First-principles data

RPBE at r2SCAN's lattice run on monoclinic zirconia, O_i–H_i complex, C1-symmetric defect with net charge -1 finished: distance H···O (to the nearest acceptor that the defect's H faces) = 1.948 Å, bond length O-H (at the defect) = 0.972 Å
rev-vdW-DF2 run on adsorbed BC on Si-terminated C54-TiSi2(111) (remark: this method missed its lab check) finished: formation energy (against BH3(g), CH4(g) and H2(g)) = 0.37 eV
hybrid DFT (HSE06) run on N occupying the oxygen site in amorphous 5:1:6 In-Ga-Zn oxide, where the removed O had bonds to Zn (2.02 and 2.24 Å) and In (2.14 and 2.36 Å) (remark: a learned potential made the glass; not checked against measurements, and a related check on crystals missed; one site in one model) finished: reaction energy of filling the O vacancy (negative if favourable) (from ½N2, charge 0 when empty and -1 when filled, Fermi level at the conduction band minimum) = 1.34 eV, reaction energy of filling the O vacancy (negative if favourable) (from ½N2, charge +2 when empty and -1 when filled, Fermi level at the conduction band minimum) = 1.53 eV
scalar-relativistic ωB97M-V run on C–Mo pair (neutral atoms, isolated), zero of energy at infinitely separated atoms, lowest electronic state obtained (remark: not checked against measurements) finished: interaction energy (0.125 Å apart) = 11572.0 eV, interaction energy (0.15 Å apart) = 8359.8 eV, interaction energy (0.2 Å apart) = 4906.0 eV, interaction energy (0.25 Å apart) = 3162.8 eV, interaction energy (0.3 Å apart) = 2094.9 eV, interaction energy (0.35 Å apart) = 1426.8 eV
ωB97M-V//ωB97X-D3(BJ) run on gaseous NiCl2, name: nickel dichloride finished: Ni 3d share of the orbital emptied by vertical ionization = 77 %, Cl 3p share of the orbital emptied by vertical ionization = 15 %, Ni 4s share of the orbital emptied by vertical ionization = 7 %, root-mean-square radius of the orbital emptied by vertical ionization = 1.1 Å
DFT (PBEsol) run on Nb/N co-doped SrTiO3 perovskite (1 Nb replacing Ti and 1 N replacing O per 4 f.u.), lowest-energy configuration found, zero stress, space group P1 (remark: not checked against measurements) finished: lowest zone-center optical phonon (20-atom cell, no LO-TO splitting) = 41 cm-1, highest zone-center optical phonon (20-atom cell, no LO-TO splitting) = 900 cm-1
r2SCAN ΔSCF on r2SCAN+rVV10 geometries run on Si0.5Ge0.5(100)(2×1) surface with one hydrogen atom bonded to each end of every dimer, O atom (in ClMoO2; bonded to Mo; one of 2 alike) of the adsorbed product of the step Si-H* + MoO2Cl2 → Si-MoO2Cl* + HCl, surface concentration Γ = 0.82 nm⁻² (remark: its lab check passed, but had no case like this; one random arrangement of the alloy; the product may have lower forms; less sure, as electrons probably drifted into a level that the hole pulls down) finished: core-level O 1s binding energy (from the vacuum level of the adsorbate-free surface, calibrated to one measured line) = 535.07 eV
HISS run on an O vacancy in amorphous In-Ga-Zn oxide (In:Ga:Zn = 4:1:1), 174-atom sample no. 6, Fermi level at the conduction band minimum, against ½O2 (remark: a learned potential made the glass; not checked against measurements) finished: formation energy at the most stable site (charge +2) = 2.52 eV, formation energy at the most stable site (charge 0) = 2.49 eV
DFT (PBEsol) run on AlN(10-10) passivated with one NH2 group on every outermost Al and one H atom on every outermost N, band of the torsion of NH2 bonded to Al (mixed with the rock of NH2 bonded to Al; wag of NH2 bonded to Al; one mode per cell), in-plane cell area of 0.9 nm² finished: harmonic wavenumber = 611 cm-1
optB88-vdW//rev-vdW-DF2 run on the reaction Al(N(CH3)2)2(acac)* → Al(N(CH3)2)(acac)* + N(CH3)2* on Al/Rh-terminated RhAl(110), acac: acetylacetonate (remark: this method puts whole depositions too far uphill) finished: reaction energy (each species adsorbed separately) = -0.44 eV
DFT (PBEsol) run on orthorhombic antipolar Hf0.5Zr0.5O2 (space group No. 61, Pbca) containing titanium on 6.25% of its cation sites, in-plane cell vectors of the polar phase's (001) plane scaled by -1% biaxial strain, own orientation of lowest energy, one special quasi-random Hf15Zr15Ti2O64 cell (remark: not checked against measurements) finished: shortest edge of the pseudocubic cell = 4.964 Å, middle edge of the pseudocubic cell = 5.064 Å, longest edge of the pseudocubic cell = 5.181 Å
r2SCAN with HSE06 band edges run on monoclinic ordered In0.125Al0.875N [Cm], Si_i center, alloy with an ordered atomic arrangement (remark: a lower state may be missing; not converged with the cell's size; such peaks were too low in GaN) finished: emission peak if radiative (hole capture at charge -1) = 3.21 eV
DFT (r2SCAN) run on Co-site Cl at the commensurate B20 CoSi(001)/TiN(111) heterointerface, Ti-terminated on the TiN side, 1 solute per 1.15 nm², 6:15 surface unit cell match, twist angle 0°, TiN strain 1.5% and -2.4% (remark: this method missed its lab check; an idealized interface, with no sites tried inside the TiN; the host has moments that may be an artifact; the interface was relaxed in a higher electronic state; the conductor would break within itself first) finished: Rice-Wang change in the work of separation per solute atom (negative if embrittling) (solute on the TiN fracture surface) = -5.44 eV, change in the work of separation per area (solute on the TiN fracture surface) = -0.76 J/m²
PBE0-D3(BJ) run on gas-phase reaction PH2(SMe) → PH + MeSH (remark: not checked against measurements; the saddle lies below the separated products; the products need a change of spin) finished: activation enthalpy at 298 K (one step) = 214.5 kJ/mol, activation entropy at 298 K and 1 bar (one step) = 7 J/(mol K)
HSE06-D3(BJ)//r2SCAN+rVV10 run on GaN(10-10) surface without adsorbates, reaction HfCl4 → HfCl3* + Cl* (dissociative adsorption), A = 0.99 nm² per surface cell (remark: not checked against measurements) finished: adsorption energy before reaction (negative if bound) = -4.37 eV, reaction energy (from the separated reactants to the product) = -4.04 eV
harmonic transition-state theory on r2SCAN+rVV10//rev-vdW-DF2 run on AlHF* → AlF* + H* on the Al-terminated Al3Ti(110) surface (remark: the same calculation in rev-vdW-DF2 missed its lab check on barriers) finished: log10 of the forward rate constant in s⁻¹ (200 °C) = 8.9, log10 of the forward rate constant in s⁻¹ (300 °C) = 9.8, log10 of the forward rate constant in s⁻¹ (400 °C) = 10.4, log10 of the backward rate constant in s⁻¹ (300 °C, per site at unit coverages) = 10.6
B2GP-PLYP-D3(BJ)//ωB97X-D3(BJ) run on gas-phase dissociative ionization e⁻ + InMeEt → InMe + C2H5⁺ + 2 e⁻ (remark: not checked against measurements) finished: thermochemical threshold energy at 0 K = 8.91 eV
HSE06//r2SCAN+rVV10 run on amorphous InGaZnO4 with 3.4 HBr nm⁻² adsorbed on the clean surface, surface area of 1.16 nm² per cell (remark: a rebuilt layer, which a real surface needn't reach; one patch of a glass that a learned potential made) finished: highest occupied level of the slab's upper half (relative to vacuum) = -7.65 eV, lowest unoccupied level of the slab's upper half (relative to vacuum) = -4.58 eV
r2SCAN+rVV10 run on bare Rh(111), surface Rh atom (bonded to 9 Rh, and to Ti of the adsorbate; level with the adsorbate-free surface's top heavy atom) beside intact adsorbed TiF4, coverage 1.01 per nm² finished: shortest bond length Rh-Rh = 2.64 Å, longest bond length Rh-Rh = 2.79 Å, bond length Rh-Ti (to the adsorbate) = 2.40 Å
PBEsol ΔSCF on r2SCAN+rVV10 geometries run on bare RuAl(110), Cl atom (in Cl3Hf; bonded to Hf; Cl-Hf 2.33 Å) of reacted HfCl4 (split into Cl3Hf (on Al and Ru) and Cl (on Al and Ru)), coverage 1.00 per nm² (remark: its lab check passed, but had no case like this; other products may be lower) finished: core-level Cl 2p3/2 binding energy (from the Fermi level, calibrated to one measured line) = 198.56 eV
B2GP-PLYP-D3(BJ)//ωB97X-D3(BJ) run on electron-induced heterolytic cleavage of gas-phase PtS into the Pt cation and the S anion (remark: not checked against measurements; includes a large, rough spin-orbit shift) finished: thermochemical threshold energy at 0 K = 11.04 eV
DFT (PBEsol) run on Si [Fd-3m], ordered alloy with Mg on 1 of 16 Si sites, neutral Si15Mg cell of symmetry F-43m, in tension along [111], other stresses relaxed (remark: the structure may change to another form before the highest stress) finished: true tensile stress (at 10% tensile strain) = 9.98 GPa, true tensile stress (at 12.5% tensile strain) = 12.2 GPa, true tensile stress (at 12.8% tensile strain) = 12.2 GPa, true tensile stress (at 13.1% tensile strain) = 12.5 GPa, true tensile stress (at 13.4% tensile strain) = 12.6 GPa, true tensile stress (at 13.8% tensile strain) = 12.7 GPa
hybrid DFT (HSE06) run on an O vacancy near the interface of amorphous HfO2 on amorphous In3GaZn2O8, 2.5 Å into the amorphous In3GaZn2O8 from interface 1, at a site bonded to 3 In + 1 Zn, Fermi level at the VBM of amorphous In3GaZn2O8, against O2 molecules (remark: one site in one model; not checked against measurements) finished: formation energy (charge +1) = 1.21 eV, formation energy (charge 0) = 3.34 eV
rev-vdW-DF2 run on adsorbed SiH2Cl on Mo(321) (remark: some starts fell apart, so it may be short-lived) finished: net Bader charge on the adsorbate = -0.72 e, work function change on adsorption (one adsorbate per 1.11 nm²) = 0.28 eV, highest harmonic wavenumber of the adsorbate = 1411 cm-1
r2SCAN ΔSCF on r2SCAN+rVV10 geometries run on bare Ru(0001) slab, N atom (in C4H12N2Si; bonded to 2 C and Si, and to Ru of the surface) of reacted SiH2(NMe2)2 (split into C4H13N2Si (on Ru) and H (on Ru)), surface concentration Γ = 0.99 nm⁻² (remark: not checked against measurements; other products may be lower) finished: core-level N 1s binding-energy shift (relative to N bonded to 2 C and Si in gaseous SiH2(NMe2)2, after adding the adsorbate-free surface's work function) = -0.08 eV, initial-state part of the N 1s shift (relative to N bonded to 2 C and Si in gaseous SiH2(NMe2)2, after adding the adsorbate-free surface's work function) = 2.64 eV, final-state (screening) part of the N 1s shift (relative to N bonded to 2 C and Si in gaseous SiH2(NMe2)2, after adding the adsorbate-free surface's work function) = -2.72 eV
DFT (r2SCAN) run on amorphous In-Ga oxide (In:Ga = 1:2), O atom (neighbours Ga at 1.80 Å (which has 4 O), Ga at 1.87 Å (5 O), In at 2.19 Å (6 O); 2.49 Å from the defect) at an O vacancy (charge +2; the missing O was bonded to 2 In and 2 Ga; nearest metals In at 2.1 Å, Ga at 2.4 Å, Ga at 2.5 Å, In at 2.5 Å and Ga at 3.6 Å) (remark: such values missed their lab check; a learned potential made the glass) finished: quadrupole coupling C_Q of ¹⁷O = 6.73 MHz, field-gradient asymmetry η = 0.64
scalar-relativistic r2SCAN run on Ca–La pair (neutral atoms, isolated), lowest state found, a positive value means La is the positive end of the dipole finished: dipole moment (2 Å apart) = -0.03 D, dipole moment (2.2 Å apart) = 1.22 D, dipole moment (2.4 Å apart) = 2.41 D, dipole moment (2.6 Å apart) = 1.19 D, dipole moment (2.8 Å apart) = 2.28 D
PBEsol (partly with r2SCAN force constants) + T-matrix and Boltzmann transport run on monoclinic HfO2 [P21/c], H on O's site, threefold O site, charge +1, no free-carrier scattering, 1e20 defects/cm³, averaged over directions (remark: the same calculation in r2SCAN missed its lab check on dopants that give free carriers; the defect's scattering is probably a little low; the host's anharmonic force constants fit less well than usual) finished: lattice thermal conductivity at 200 K = 19.3 W/(m K), lattice thermal conductivity at 400 K = 9.01 W/(m K), lattice thermal conductivity at 600 K = 6.10 W/(m K)
r2SCAN-D4//ωB97X-D3(BJ) run on gas-phase dissociative ionization e⁻ + PH2(NEtMe) → PH(NEtMe)⁺ + H + 2 e⁻ (remark: not checked against measurements) finished: thermochemical threshold energy at 0 K = 9.65 eV
r2SCAN + T-matrix and Boltzmann transport run on zinc-blende GaSb [F-43m], H on Sb's site, charge -2, H relaxed off the site, like an interstitial beside a vacancy, no free-carrier scattering (remark: this method missed its lab check on dopants that give free carriers; the defect's scattering is probably a little low; rough, as it's largely extrapolated to long waves; rough, as an atom is too loosely held to be harmonic) finished: lattice thermal conductivity at 300 K (1e21 defects/cm³) = 2.61 W/(m K)
scalar-relativistic LDA run on Cr–Y pair (neutral atoms, isolated), zero of energy at infinitely separated atoms, lowest electronic state obtained (remark: not checked against measurements) finished: interaction energy (0.25 Å apart) = 9670.6 eV, interaction energy (0.3 Å apart) = 6411.2 eV, interaction energy (0.35 Å apart) = 4303.4 eV, interaction energy (0.4 Å apart) = 2960.7 eV, interaction energy (0.45 Å apart) = 2119.0 eV, interaction energy (0.5 Å apart) = 1555.6 eV
HISS run on Se vacancy near the interface of h-BN on monolayer WSe2, in monolayer WSe2, 1.6 Å from interface 2, coordinated by 3 W (remark: one site in one model; not converged with the cell's size; the same calculation in HSE06 missed its lab check) finished: transition level above valence band of monolayer WSe2 (0/-1) = 1.20 eV